Calculated properties

Task: estimate the rev-vdW-DF2//r2SCAN+rVV10 result for the reaction [C2H3O2]* + Ru(chd)(CO)3 → [C2H3O2]Ru(chd)(CO)2* + CO (Ru(chd)(CO)3 = tricarbonyl(1,3-cyclohexadiene)ruthenium) at a full inhibitor layer of acetic acid (bound by AcOH + OH* → C2H3O2* + H2O; 3.4 per nm²) on a-SiO<sub>2</sub> (4.1 OH/nm²) (cell footprint 1.45 nm²) (remark: not checked against measurements; from a constrained structure, not a true saddle; one patch of a glass that a learned potential made; the slab has a lower form).
Answer: transition-state energy (relative to the separated reactants) 1.13 eV and activation barrier (from the adsorbed state) 1.76 eV